Formula & System & Functional & Remark & Result \\
\hline
a free-standing (011) film of 8 cation layers cut from polar orthorhombic (Pca21) Hf0.5Zr0.5O2 & polar axis c, Hf and Zr in alternate planes, with 5 H2O taken up on each face per 37 Å² cell & r2SCAN+rVV10 & not checked against measurements & mean bond length of O bound to 3 cations (at the polarization's positive face) 2.08 Å; mean Bader charge of O bound to 3 cations (at the polarization's positive face) -1.30 e; mean bond length of OH bound to 1 cation (at the polarization's positive face) 2.12 Å; mean Bader charge of OH bound to 1 cation (at the polarization's positive face) -0.69 e; mean bond length of OH bound to 2 cations (at the polarization's positive face) 2.18 Å; mean Bader charge of OH bound to 2 cations (at the polarization's positive face) -0.71 e \\
unsupported (101) nanosheet comprising 3 cationic layers of t-ZrO$_2$ (P42/nmc) & indexed on a 3.6 × 3.6 × 5.2 Å cell, bare & r2SCAN+rVV10 & not checked against measurements & mean bond length of O bound to 3 cations (at the surface) 2.24 Å; mean Bader charge of O bound to 3 cations (at the surface) -1.34 e; mean bond length of O bound to 4 cations (at the surface) 2.21 Å; mean Bader charge of O bound to 4 cations (at the surface) -1.34 e \\